Computed values

Calculations on the WCl5* + SiH3* → WCl4* + SiH3Cl* step on the (112) surface of tetragonal WSi2 with Si termination with optB88-vdW//rev-vdW-DF2 (remark: the same calculation in rev-vdW-DF2 missed its lab check; the saddle is mainly another motion than the bond's breaking; a reactant or product has no intact minimum; further bonds break past the saddle) yield a reaction barrier referenced to the separately adsorbed reactants of 0.49 eV.
Calculations on Ta_Ir at the (111) CTB in cubic Ir (Fm-3m) with r2SCAN meta-GGA (remark: this method missed its lab check; the reference site may not be converged) yield a change in fault energy per 1% of sites, estimated for a dilute random solid solution of -10.4 mJ/m².
Calculations on the aqueous-phase H⁺ dissociation step from C2H3O2S⁻ to C2H2O2S²⁻ (ligand, in any protonation state: thioglycolate) with PBE0-D3(BJ)/SMD//B3LYP-D4 with 12 explicit outer waters (remark: the method's mean absolute error on like measurements is 1.6 log units) yield a pK_a at 25 °C of 5.7.
With RPBE//rev-vdW-DF2, we obtain for CH2CCC on Ni/Si-terminated NiSi(111) in the presence of preadsorbed silicon (13.0 × 10¹⁴ atoms/cm²) (1.16 nm² surface supercell) (remark: the same calculation in rev-vdW-DF2 missed its lab check on clean surfaces; the surface itself rearranges) a formation energy relative to CH4(g) and H2(g) of 7.43 eV and a change in adsorption energy relative to the clean surface (positive = weaker binding) of 1.06 eV.
Calculations on CF2O adsorbed on the Mo(110) surface with optB88-vdW//rev-vdW-DF2 (remark: the same calculation in rev-vdW-DF2 missed its lab check on binding energies; some starts fell apart, so it may be short-lived) yield a harmonic Gibbs free energy of adsorption at 10 Pa and 200 °C of -0.27 eV, a harmonic Gibbs free energy of adsorption at 10 Pa and 300 °C of -0.01 eV and a harmonic Gibbs free energy of adsorption at 10 Pa and 400 °C of 0.24 eV.
Calculations on the sublimation ZnCl2(s) → ZnCl2(g) (layered structure, space group P42/nmc, 2 formula units per primitive cell) with PBE0-D4//rev-vdW-DF2 (remark: the same calculation in rev-vdW-DF2 missed its lab check on differences between like compounds) yield an energy of sublimation in the static-lattice approximation of 148.2 kJ/mol, a molar sublimation enthalpy Δ_subH_m(298 K) of 144.7 kJ/mol and a DFT-D4 dispersion term in the electronic sublimation energy of 50.9 kJ/mol.
With HSE06 hybrid DFT, we obtain for Cu on Si's site in alpha-quartz SiO2 (P3221) (net spin 2 μB at charge -1 and 1 μB at charge -2) (remark: such values missed their lab check) an emission FWHM at 0 K for electron capture in charge state -1 of 0.60 eV and a photoluminescence linewidth at 0 K for recombination of a valence-band hole with the defect in charge state -2 of 0.59 eV.
With B3LYP-D4/C-PCM, we obtain for the first activated complex formed as HF splits the germanium–oxygen bond of Ge(OH)3-OGeH3 (a cluster mimicking GeO2) in aqueous solution (3 further explicit waters, etchant at 1 mol/L, associative path; at this point: Ge-F forms and 2 H transfers) a Ge–O distance to the leaving group of 1.778 angstrom, an imaginary frequency magnitude of 126 cm-1, a forming Ge–F bond distance of 2.330 angstrom and an attack angle relative to the bond to the leaving group of 83 °.
Calculations on polar orthorhombic (Pca21) Hf0.5Zr0.5O2 with Mg on 3.12% of the cation sites and compensating vacancies on 1.56% of the O sites ((111) film at +3% biaxial strain, one quasi-random Zr16Hf15MgO63 cell, uniform polarization reversal with oxygen crossing the cation planes, through Pbcm) with DFT-LDA (remark: the same calculation in r2SCAN+rVV10 missed its lab check; real films switch at far lower fields) yield a forward intrinsic coercive field (maximum-slope estimate from the switching path) of 18.2 MV/cm and an intrinsic coercive field from max. dE/dP along the path, backward switching of 18.0 MV/cm.
Calculations on wurtzite Al0.75Sc0.25N with 2.08% Lu on the cation sublattice (zero external stress, random alloy modelled by one Al35Sc12LuN48 SQS, no domain walls) with r2SCAN+rVV10 yield an e33^clamped-ion of -0.50 C m⁻², an internal-strain part of the piezoelectric stress constant e33 of 2.74 C m⁻² and an elastic constant C33 without internal-strain relaxation of 383 GPa.
Calculations on the C self-interstitial complexed with a P-on-C substitution in 4H-SiC (4H polytype, charge -1, C1 symmetry, local vibrational mode: the 2nd highest of 2) with r2SCAN meta-GGA yield an E_kin(atom)/E_kin(mode) for one C at 1.47 Å from the defect C of 0.39, a KE(defect C)/KE(mode) of 0.30, a fraction of the mode's kinetic energy on a Si atom 1.70 Å from the defect's C atom of 0.09, a mode KE fraction on one nearby C of 0.08 and an inclination to the c axis of the motion of the carbon atom in the defect of 51 °.
With r2SCAN + Boltzmann transport with a constant mean free path, we obtain for hexagonal LaPdTl (P-62m) (crystal structure from r2SCAN) (remark: not checked against measurements) a three-axis-averaged transverse orbital Δρ/ρ(0) at Bℓ = 100 T nm (ℓ the mean free path) of 2.3 %, a three-axis-averaged transverse orbital Δρ/ρ(0) at Bℓ = 1000 T nm (ℓ the mean free path) of 55 %, a longitudinal orbital magnetoresistance Δρ/ρ at Bℓ = 100 T nm, averaged over three axes of 1.1 % and a longitudinal orbital magnetoresistance Δρ/ρ at Bℓ = 1000 T nm, averaged over three axes of 20 %.
With r2SCAN+rVV10, we obtain for In-doped anatase TiO2 with 2 In substituting for Ti and 1 oxygen vacancy per 24 formula units (zero-stress geometry, most favorable configuration found, SG Pmm2, directions from the ideal anatase cell, a ≤ b) (remark: not checked against measurements) a lattice parameter a of 3.774 angstrom, a lattice constant b of 3.793 angstrom, a c-axis length of 9.755 angstrom and a formula unit volume V_fu of 34.91 Å³.
Calculations on gaseous AlMe3(PH3) (name: trimethyl(phosphine)aluminium) with binary-encounter-Bethe (BEB) theory on Hartree-Fock orbitals with an ωB97M-V threshold (remark: not checked against measurements) yield an electron-impact TICS at 70 eV of 17.5 Å², an electron-impact TICS at 100 eV of 16.5 Å², an electron-impact TICS at 200 eV of 12.5 Å², an electron-impact TICS at 500 eV of 7.10 Å² and an electron-impact TICS at 1000 eV of 4.24 Å².
With r2SCAN+rVV10, we obtain for layered hexagonal (held flat) GaN with Hf on 12.5% of the cation sites and compensating vacancies on 4.17% of the cation sites (stress-free, one quasi-random Ga40Hf6N48 cell) (remark: not checked against measurements) a lattice parameter a of 3.352 angstrom and a unit-cell parameter c of 4.692 angstrom.
Calculations on a surface Al atom (bonded to 6 Ru and Al, and to O of the adsorbate; 0.1 Å above the adsorbate-free surface's top heavy atom) beside intact adsorbed Ti(OMe)4 on clean RuAl(110) (coverage 1.00 × 10¹⁴ cm⁻²) with r2SCAN ΔSCF on r2SCAN+rVV10 geometries (remark: its lab check passed, but had no case like this; its calibration, in a metal, may not carry over) yield an Al 2p3/2 core-level binding energy relative to E_F (calibrated against one experimental peak) of 72.19 eV.
Calculations on an O atom (bonded to 3 Ga at 1.87 to 1.93 Å) (the lower in coupling of 2 such) in amorphous form of Ga2O3 (quenched, defect-free, sample ID 1) with LAK on r2SCAN geometries (remark: such values missed their lab check; a learned potential made the glass) yield a ¹⁷O C_Q of 5.39 MHz.
With ωB97M-V//ωB97X-D3(BJ), we obtain for the dissociative (e,2e) reaction of gas-phase CH2I2 leading to neutral CH2I and the I⁺ ion a thermodynamic energy threshold E_thr at 0 K of 12.41 eV.
Calculations on L10 PtZn with rev-vdW-DF2 (remark: not checked against measurements) yield a formation enthalpy at 298 K including harmonic vibrational contributions of -0.559 eV/atom.
With B2GP-PLYP-D3(BJ)//ωB97X-D3(BJ), we obtain for gaseous SiMe2(NiPr2) (name: (diisopropylamido)dimethylsilicon) (remark: not checked against measurements) an ionization energy without geometry relaxation of 6.10 eV, an adiabatic IE of 5.14 eV, an electron affinity (vertical) of 0.06 eV, an adiabatic electron affinity of 0.85 eV and an E(neutral) − E(anion) at the anion's equilibrium geometry of 1.50 eV.
With harmonic transition-state theory on RPBE//rev-vdW-DF2, we obtain for the reaction Al(EtCp)Cl* → AlCl* + (EtCp)* on Al/Ir-terminated IrAl(110) a log10 k_fwd (s⁻¹) at 200 °C of 10.8, a log10 k_fwd (s⁻¹) at 300 °C of 11.2, a log10 k_fwd (s⁻¹) at 400 °C of 11.5 and a log10 of the reverse rate constant in s⁻¹ at 300 °C, per site at unit coverages of 9.6.
With r2SCAN meta-GGA, we obtain for thallium interstitial in amorphous Si3N4 (net charge +3, Fermi energy at midgap, cell average over ground-state sites) (remark: not checked against measurements; a learned potential made the glass; charge or spin leaves the guest in some cells; the guest binds to a flaw of the glass in some cells) a heat of solution relative to bulk Tl of 5.54 eV and a solution energy relative to an isolated Tl atom of 3.46 eV.
Calculations on the dissociation step *RuO(OH) → *RuO + *OH on the (10-15) facet of Ru with rev-vdW-DF2 (remark: this method missed its lab check; the barrier may be too low, as DFT didn't follow the whole path) yield an activation energy from the adsorbed reactant of 0.29 eV.
With r2SCAN+rVV10, we obtain for the reaction P-O + H2 → P-H + H-O of one molecule with one P-O bond in borophosphosilicate glass with three B and two P to 14 Si (modelled as Si28B6P4O75) (at one 1.57 Å bond picked as typical, with the attacked P bonded to 4 O, and the leaving O to 1 P and 1 Si at an angle of 128° to the bond, before the molecule comes) (remark: the glass is a bond-switching model) a net Bader charge of the phosphorus atom under attack of 3.76 e and a Bader charge of the leaving oxygen of -1.60 e.